crystal, symmetry, system, functional, remark, result
gaseous In(C5Me5)Me, -, name: methyl(pentamethylcyclopentadienyl)indium, ωB97M-V without VV10//ωB97X-D3(BJ), not checked against measurements, static electronic polarizability (αxx + αyy + αzz)/3 27.1 Å3
β-gallium oxide, "C2/m, #12", "V_O, tetracoordinated oxygen site, charge-neutral, 1×10²⁶ defects/m³", HSE06 (partly with r²SCAN force constants) + T-matrix and Boltzmann transport, the same calculation in r2SCAN missed its lab check; a lower structure may have been missed; this charge state may not be the stable one, average phonon-defect scattering rate at 1.5 THz 5.9 ns⁻¹; average phonon-defect scattering rate at 2 THz 56 ns⁻¹; average phonon-defect scattering rate at 3 THz 94 ns⁻¹; average phonon-defect scattering rate at 4 THz 67 ns⁻¹; average phonon-defect scattering rate at 6 THz 52 ns⁻¹
single CuInP2S6-type layer of CuInP2S6, -, "Pup state at a biaxial strain of -1%, relaxed from a polar geometry", r2SCAN, the same calculation in r2SCAN+rVV10 missed its lab check, height of the mobile cation above the layer's middle 1.391 Å
wurtzite BeO, P63mc, "interstitial F, charge -1, no free-carrier scattering, 1e20 defects/cm³", r²SCAN + T-matrix and Boltzmann transport, this method missed its lab check on dopants that give free carriers; the defect's scattering is probably a little low, in-plane (⊥ c) lattice thermal conductivity at room temperature 141 W/mK; c-axis lattice thermal conductivity κL at room temperature 139 W/mK
"Sn/1T-HfS2 monolayer with one upper-face S monovacancy (one Sn atom, no substrate)", -, -, rev-vdW-DF2 on r²SCAN+rVV10 geometries, not checked against measurements; assumes that the spin changes freely, "penetration barrier from above, relative to the landing site 3.83 eV; through-layer migration barrier for an atom landing on the lower face, relative to its landing site 2.68 eV"
amorphous TiO2 surface with an OH density of 4.1 nm⁻², -, "reaction O-H* + HfCl4 → O-HfCl3* + HCl at a full inhibitor layer of acetic acid (bound by AcOH + OH* → C2H3O2* + H2O; 4.1 per nm²), less one molecule per cell,, supercell area 1.46 nm², p_gas = 10 Pa", transition-state theory on ωB97M-V//r²SCAN+rVV10, not checked against measurements; one patch of a glass that a learned potential made; with estimated vibrations, "log10 of the net rate per site in s⁻¹ at 150 °C, ignoring competing reactions 4.1; log10 of the net rate per site in s⁻¹ at 250 °C, ignoring competing reactions 4.1; log10 of the net rate per site in s⁻¹ at 350 °C, ignoring competing reactions 3.9"
wurtzite GaN co-doped with Zn (25% of cation sites) and Zr (25% of cation sites), -, "zero stress, one Ga24Zn12Zr12N48 special quasirandom structure (SQS)", r²SCAN+rVV10, -, mean Bader charge on Ga atoms 1.64 e; mean Bader charge on Zn atoms 1.10 e; mean Bader charge on Zr atoms 2.30 e; mean Bader charge on N atoms -1.67 e
free-standing (100) slab of polar orthorhombic (Pca21) ZrO2 with 6 cation layers, -, "polar axis along c, 1 HF adsorbed on each surface per 26 Å² cell", one-shot HSE06 on r²SCAN+rVV10 orbitals and geometries, not checked against measurements; sensitive to the arrangement of H; the k-mesh can miss a band edge, "energy from the valence band maximum to the vacuum level (average of both surfaces) 8.76 eV; depth of the conduction band minimum below the vacuum level, averaged over both faces 3.04 eV; computed E_gap (counting any surface states) 5.72 eV"